Calculated properties

## Co (space group P63/mmc), Ge on Co's site at the prismatic ⟨a⟩ edge dislocation, Burgers vector 1/3⟨11-20⟩, line along [0001], glide plane (1-100), one defect per 8.2 Å of line
RPBE results
dNN(Ge) in the bulk: 2.54 Å
Löwdin charge of Ge in the bulk: -0.81 e
Hirshfeld μ(Ge), bulk site: 0.10 Bohr magnetons